Computed values

1. half-Heusler ZrIrAs: derived from r2SCAN, and from the RPA on the lowest face (on RPBE's orbitals, with r2SCAN's relaxation) Griffith fracture toughness (RPA) 0.802 MPa √m